Computed values

At the r²SCAN+D4 level, antiperovskite La3InO (Pm-3m) (+0.75% uniaxial strain along [110]) shows an average DOS within approximately ±0.2 eV of the Fermi level of 0.585 states/eV per atom, a strain-induced change in total energy of 0.465 meV atom⁻¹ and an applied uniaxial stress (σ > 0 for tension) of 0.742 GPa. At the PBEsol level, Ta5Re (P4/mmm) shows an average DOS within approximately ±0.2 eV of the Fermi level of 0.824 states/eV per atom, a modulus of rigidity (Hill average) of 94.33 GPa, an isotropic Young's modulus in the Voigt–Reuss–Hill (VRH) scheme of 249.4 GPa, an elastic constant C11 of 363.8 GPa, an elastic constant C12 of 172.0 GPa and an elastic constant C13 of 178.7 GPa. According to LDA, ScAl2Si2 (P-3m1, No. 164) has an average DOS within approximately ±0.2 eV of the Fermi level of 0.369 states/eV per atom. At the HSE06 level, Hf2SiO (P63/mmc, No. 194) (+1.5% biaxial strain in the (0001) plane, other dimensions held) shows an average DOS within approximately ±0.2 eV of the Fermi level of 0.269 states/eV per atom, a strain-induced change in total energy of 7.731 meV atom⁻¹ and an average in-plane stress (tensile positive) of 5.459 GPa. According to PBEsol, ScCuNiSn (F-43m, No. 216) has an average DOS within approximately ±0.2 eV of the Fermi level of 0.416 states/eV per atom, an avg. Fermi velocity vF of 4.390 10⁵ m/s, a modulus of rigidity (Hill average) of 49.00 GPa, an isotropic Young's modulus in the Voigt–Reuss–Hill (VRH) scheme of 130.5 GPa, an elastic constant C11 of 162.2 GPa and an elastic constant C12 of 113.3 GPa. According to mBEEF, BaCdGa (P63/mmc, No. 194) (on the lattice of BaCdSn) has an average DOS within approximately ±0.2 eV of the Fermi level of 1.141 states/eV per atom. At the PBEsol level, VWCN (P3m1, No. 156) (+1.6% uniaxial strain along [11-20]) shows an average DOS within approximately ±0.2 eV of the Fermi level of 0.228 states/eV per atom, an avg. Fermi velocity vF of 2.724 10⁵ m/s, a strain-induced change in total energy of 4.296 meV atom⁻¹ and an applied uniaxial stress (σ > 0 for tension) of 9.131 GPa. According to MN12-SX, purple plague (AuAl2) (+1.2% biaxial strain in the (001) plane) has an average DOS within approximately ±0.2 eV of the Fermi level of 0.274 states/eV per atom and an avg. Fermi velocity vF of 11.96 10⁵ m/s. According to r2SCAN, Ti2O (P42/mnm) (on the lattice of Zr2O) has an average DOS within approximately ±0.2 eV of the Fermi level of 0.893 states/eV per atom, a direction-averaged Drude plasma frequency of 3.043 eV, a free-carrier plasma energy in the ab plane of 2.946 eV, a Drude ħω_p (c-axis component) of 3.228 eV, a ⟨ρλ⟩ (orientational average) of 14.86 10⁻¹⁶ Ω m² and a basal-plane ρλ of 15.39 10⁻¹⁶ Ω m². According to PBEsol, Nb2Ni (I4/mcm, No. 140) (+2.4% biaxial strain in the (100) plane, other dimensions held) has an average DOS within approximately ±0.2 eV of the Fermi level of 1.222 states/eV per atom, a strain-induced change in total energy of 23.85 meV atom⁻¹ and an average in-plane stress (tensile positive) of 9.873 GPa. At the PBEsol level, ErSF (P4/nmm, No. 129) (remark: not the ground state) shows an average DOS within approximately ±0.2 eV of the Fermi level of 2.082 states/eV per atom, a spin polarisation in the vicinity of the Fermi level of -93.22 % and a maximum atom-resolved spin moment of 2.722 Bohr magnetons. At the PBEsol level, TiNi3Cu2 (P4/mmm, No. 123) shows an average DOS within approximately ±0.2 eV of the Fermi level of 0.519 states/eV per atom, a direction-averaged Drude plasma frequency of 3.144 eV, a free-carrier plasma energy in the ab plane of 3.443 eV, a Drude ħω_p (c-axis component) of 2.436 eV, a ⟨ρλ⟩ (orientational average) of 17.08 10⁻¹⁶ Ω m² and a basal-plane ρλ of 14.45 10⁻¹⁶ Ω m². According to HSE06+D3(BJ), Zr2SiPTe2 (P-4m2, No. 115) has an average DOS within approximately ±0.2 eV of the Fermi level of 0.192 states/eV per atom, a modulus of rigidity (Hill average) of 54.56 GPa, an isotropic Young's modulus in the Voigt–Reuss–Hill (VRH) scheme of 130.6 GPa, an elastic constant C11 of 199.2 GPa, an elastic constant C12 of 42.69 GPa and an elastic constant C13 of 44.39 GPa. At the OFR2 level, Ti2TaGeSi5 (C2, No. 5) shows an average DOS within approximately ±0.2 eV of the Fermi level of 0.295 states/eV per atom. According to r2SCAN, NbRu5 (P-62m) has an average DOS within approximately ±0.2 eV of the Fermi level of 0.979 states/eV per atom. According to r²SCAN+SOC, Zr2TaNbGe2 (Immm) (+3% biaxial strain in the (001) plane) has an average DOS within approximately ±0.2 eV of the Fermi level of 0.487 states/eV per atom, a strain-induced change in total energy of 30.99 meV atom⁻¹ and an average in-plane stress (tensile positive) of 8.313 GPa. According to vdW-DF-cx, Ti3NiRh2 (P4/mmm, No. 123) has an average DOS within approximately ±0.2 eV of the Fermi level of 1.287 states/eV per atom. According to TM, PdSi2 (I4/mcm, No. 140) has an average DOS within approximately ±0.2 eV of the Fermi level of 0.360 states/eV per atom. At the HSE06 level, Ta2CrIr (P4/mmm, No. 123) shows an average DOS within approximately ±0.2 eV of the Fermi level of 0.542 states/eV per atom and an avg. Fermi velocity vF of 4.250 10⁵ m/s. According to PBEsol, VRh (Pmma, No. 51) has an average DOS within approximately ±0.2 eV of the Fermi level of 1.382 states/eV per atom and an avg. Fermi velocity vF of 2.805 10⁵ m/s. At the HSE06 level, ScLa2 (C2/c) shows an average DOS within approximately ±0.2 eV of the Fermi level of 1.381 states/eV per atom. At the r2SCAN level, Ta3Cu2 (I4/mmm, No. 139) shows an average DOS within approximately ±0.2 eV of the Fermi level of 0.532 states/eV per atom. According to LDA, CaLaPdZn (F-43m, No. 216) (on the lattice of CaLaPdAu) has an average DOS within approximately ±0.2 eV of the Fermi level of 0.667 states/eV per atom and an avg. Fermi velocity vF of 4.704 10⁵ m/s. According to optB88-vdW, Cu2AuZn3 (P4/mmm, No. 123) has an average DOS within approximately ±0.2 eV of the Fermi level of 0.245 states/eV per atom.